Simulation summary

Within r²SCAN+rVV10, an inhibitor layer of (diethylamino)trimethylsilane (bound by SiMe3(NEt2) + H* → SiC3H9* + C4H11N) on amorphous SiO2 with 4.1 OH per nm² (1.45 nm² cell, 0.7 molecules per nm²) (remark: one patch of a glass that a learned potential made; the slab has a lower form) is found to have a ⟨d(Si–O)⟩ for bonds to the surface of 1.65 angstrom, a mean charge of a molecule's largest adsorbed fragment from Bader analysis of 0.89 e and a difference in cell dipole moment, inhibited minus uninhibited surface (positive if its positive end points outward) of 0.07 e Å. An inhibitor layer of (dimethylamino)dimethyl(3,3,3-trifluoropropyl)silane (bound by SiMe2(C2H4CF3)(NMe2) + H* → SiC5H10F3* + C2H7N) on a-Al2O3 (7.2 OH/nm²) (0.9 molecules per nm² in a 1.11 nm² surface cell) was studied in r²SCAN+rVV10 (remark: one patch of a glass that a learned potential made; the slab has a lower form), where its ⟨d(Si–O)⟩ for bonds to the surface equals 1.64 angstrom, its ⟨d(F–Al)⟩ for bonds to the surface equals 2.36 angstrom, its mean charge of a molecule's largest adsorbed fragment from Bader analysis equals 0.81 e and its difference in cell dipole moment, inhibited minus uninhibited surface (positive if its positive end points outward) equals 0.15 e Å.